Computed values

According to DFT (PBEsol), Zn3LaAl8 [P3m1] has a lowest optical phonon at the zone centre (negative if imaginary) of -85.50 cm⁻¹.
According to PET-OMat-S (machine-learned potential), TaWMoAs$_3$ [R3, #146] (on the lattice of TaWMoP3) has a lowest optical phonon at the zone centre (negative if imaginary) of 136.8 cm⁻¹.